GeSiO4 (P21212), (010) surface, 4.7 Å film
functional: DFT-PBE
avg. NN distance r_NN: 1.665 Å
distance between the top and bottom atomic planes of the slab: 3.973 Å
shortest interatomic distance: 1.623 Å

GaP (gallium phosphide) (#166), (0001) surface, 18.9-Å-thick slab
functional: DFT (LDA)
avg. NN distance r_NN: 2.292 Å
distance between the top and bottom atomic planes of the slab: 16.56 Å
shortest interatomic distance: 2.211 Å

GeS2 (P42/nmc), sheet, 1 layer
functional: PBE+D3(BJ)
avg. NN distance r_NN: 2.249 Å
thickness d from the bottommost to the topmost atom: 2.855 Å
unit-cell parameter a: 3.476 Å

LiPd2Sn (#225), (1 1 0) surface, 4.5-Å-thick slab
functional: DFT-PBE
avg. NN distance r_NN: 2.692 Å
distance between the top and bottom atomic planes of the slab: 2.816 Å
shortest interatomic distance: 2.689 Å

Ag (Fm-3m), (111) surface, 7.0 Å film
functional: DFT-PBEsol
avg. NN distance r_NN: 2.852 Å
distance between the top and bottom atomic planes of the slab: 4.646 Å
shortest interatomic distance: 2.852 Å

Si2CGe (R3m), (11-20) surface, 5.3 Å film
functional: DFT-PBE
avg. NN distance r_NN: 2.010 Å
distance between the top and bottom atomic planes of the slab: 4.564 Å
shortest interatomic distance: 1.806 Å

CoAl (cobalt aluminide) (#59), (1 0 0) surface, 8.0-Å-thick slab
functional: DFT-PBE
avg. NN distance r_NN: 2.429 Å
distance between the top and bottom atomic planes of the slab: 6.869 Å
shortest interatomic distance: 2.389 Å

CuAs2 (#58), (1 0 0) surface, 9.5-Å-thick slab
functional: DFT-PBE
avg. NN distance r_NN: 2.395 Å
distance between the top and bottom atomic planes of the slab: 8.480 Å
shortest interatomic distance: 2.333 Å

CSi3 (P3m1), (11-20) surface, 3.4 Å film
functional: DFT-PBE
avg. NN distance r_NN: 1.911 Å
distance between the top and bottom atomic planes of the slab: 2.722 Å
shortest interatomic distance: 1.770 Å

Li2Mg (#63), (1 0 0) surface, 4.9-Å-thick slab
functional: DFT-PBE
avg. NN distance r_NN: 3.006 Å
distance between the top and bottom atomic planes of the slab: 3.462 Å
shortest interatomic distance: 3.006 Å

AlCu, (10-10) film, about 7 Å thick ({211} on the underlying cubic axes), with Ru for the outermost Cu
functional: DFT-PBEsol
avg. NN distance r_NN: 2.460 Å
thickness d from the bottommost to the topmost atom: 6.475 Å
shortest interatomic distance between a substituted site and the remainder of the film: 2.458 Å

PtNiGeSi (#26), (0 1 0) surface, 6.0-Å-thick slab
functional: DFT-PBE
avg. NN distance r_NN: 2.344 Å
distance between the top and bottom atomic planes of the slab: 4.663 Å
shortest interatomic distance: 2.305 Å

TaN (P-62m), (10-10) surface, 6.0 Å film
functional: DFT-PBE
avg. NN distance r_NN: 1.983 Å
distance between the top and bottom atomic planes of the slab: 4.559 Å
shortest interatomic distance: 1.924 Å

VNiSi (#216), (1 1 0) surface, 3.8-Å-thick slab
functional: DFT-PBEsol
avg. NN distance r_NN: 2.247 Å
distance between the top and bottom atomic planes of the slab: 1.952 Å
shortest interatomic distance: 2.206 Å

ordered BiSbSe1.5Te1.5 (#12), ultrathin sheet, number of layers: 2
functional: PBE+D3(BJ)
avg. NN distance r_NN: 2.898 Å
thickness d from the bottommost to the topmost atom: 17.00 Å
mean interlayer distance: 9.745 Å

Na4SnS4 (sodium tetrathiostannate) (#114), (0 0 1) surface, 3.5-Å-thick slab
functional: DFT-PBEsol
avg. NN distance r_NN: 2.563 Å
distance between the top and bottom atomic planes of the slab: 2.200 Å
shortest interatomic distance: 2.439 Å

rock-salt lead telluride (#225), (0 0 1) surface, 19.3-Å-thick slab
functional: DFT-PBEsol
avg. NN distance r_NN: 3.096 Å
distance between the top and bottom atomic planes of the slab: 16.18 Å
shortest interatomic distance: 3.044 Å

BiSbI6 (#146), ultrathin sheet, number of layers: 3
functional: PBE+D3(BJ)
avg. NN distance r_NN: 3.042 Å
thickness d from the bottommost to the topmost atom: 17.34 Å
mean interlayer distance: 6.871 Å

ZrN (P63/mmc), (10-10) surface, 8.2 Å film
functional: DFT-PBEsol
avg. NN distance r_NN: 2.224 Å
distance between the top and bottom atomic planes of the slab: 6.870 Å
shortest interatomic distance: 2.190 Å

rutile-type zirconia, (0 0 1) surface, 6.5-Å-thick slab
functional: DFT-PBEsol
avg. NN distance r_NN: 1.954 Å
distance between the top and bottom atomic planes of the slab: 5.001 Å
shortest interatomic distance: 1.933 Å

CrPtTe2 (#164), (11-20) surface, 8.3-Å-thick slab
functional: DFT-PBEsol
remark: doubtful
avg. NN distance r_NN: 2.674 Å
shortest interatomic distance: 2.635 Å

NbSiC2 (#186), (10-10) surface, 5.5-Å-thick slab
functional: DFT (LDA)
avg. NN distance r_NN: 1.899 Å
distance between the top and bottom atomic planes of the slab: 3.952 Å
shortest interatomic distance: 1.819 Å

PdNi (R-3m), (10-10) surface, 5.4 Å film
functional: DFT-PBEsol
avg. NN distance r_NN: 2.476 Å
distance between the top and bottom atomic planes of the slab: 4.603 Å
shortest interatomic distance: 2.391 Å

Pt2Mo-type VNi2 (Immm), (001) surface, 11.3 Å film
functional: DFT-PBEsol
avg. NN distance r_NN: 2.478 Å
distance between the top and bottom atomic planes of the slab: 9.924 Å
shortest interatomic distance: 2.476 Å

HfTiSi2 (Pmc21), (010) surface, 10.2 Å film
functional: DFT-PBEsol
avg. NN distance r_NN: 2.495 Å
distance between the top and bottom atomic planes of the slab: 9.254 Å
shortest interatomic distance: 2.371 Å

Fe4Ni (#12), (1 0 0) surface, 17.2-Å-thick slab
functional: DFT-PBEsol
avg. NN distance r_NN: 2.390 Å
distance between the top and bottom atomic planes of the slab: 15.96 Å
shortest interatomic distance: 2.336 Å

In5N4As (#44), (1 0 0) surface, 7.3-Å-thick slab
functional: DFT-PBE
avg. NN distance r_NN: 2.186 Å
distance between the top and bottom atomic planes of the slab: 7.275 Å
shortest interatomic distance: 2.097 Å

MoGeSi (#65), (0 1 0) surface, 4.0-Å-thick slab
functional: DFT-PBE
avg. NN distance r_NN: 2.558 Å
distance between the top and bottom atomic planes of the slab: 2.692 Å
shortest interatomic distance: 2.386 Å

CoNi2Si6 (#71), (1 0 0) surface, 7.6-Å-thick slab
functional: DFT-PBE
avg. NN distance r_NN: 2.328 Å
distance between the top and bottom atomic planes of the slab: 5.861 Å
shortest interatomic distance: 2.278 Å

PbSn3O4 (Amm2), sheet, 2 layers
functional: PBE+D3(BJ)
avg. NN distance r_NN: 2.219 Å
thickness d from the bottommost to the topmost atom: 7.316 Å
mean interlayer distance: 4.909 Å

PbI2 (lead iodide) (#136), (0 0 1) surface, 11.8-Å-thick slab
functional: DFT-PBEsol
avg. NN distance r_NN: 3.085 Å
distance between the top and bottom atomic planes of the slab: 9.460 Å
shortest interatomic distance: 3.012 Å

TiWO5 (#31), (1 0 0) surface, 9.5-Å-thick slab
functional: DFT-PBE
avg. NN distance r_NN: 1.786 Å
distance between the top and bottom atomic planes of the slab: 8.526 Å
shortest interatomic distance: 1.683 Å